Computed values

At the r²SCAN on r²SCAN+rVV10 geometries level, a C atom (bonded to 3 H and N; one of 2 alike) of gaseous 1,3-dimethylimidazol-2-ylidene (IMe) (free gas-phase molecule) shows a net Bader charge of the carbon atom in the ground state of 0.37 e and a Bader charge of C with the core hole (hole charge included) of -0.76 e.
According to r²SCAN+rVV10//rev-vdW-DF2, the CH2C(O)CHCCHC* fragmentation step giving CCHCCHCO* + CH2* on an Ir(111) slab (remark: not checked against measurements) has an energy of reaction with all species adsorbed separately of 0.32 eV.
According to B2GP-PLYP-D3(BJ)//ωB97X-D3(BJ), the dissociative attachment process e + NbOCl → Cl⁻ + NbO in the gas phase (remark: not checked against measurements) has an Eth (thermochemical, 0 K) of 1.00 eV.
At the HSE06 level, tungsten on the gallium site in α-Ga2O3 [R-3c] shows a closest tungsten–oxygen distance, charge state 0 of 2.07 Å and a tungsten displacement from the lattice site in the 0 charge state of 0.06 Å.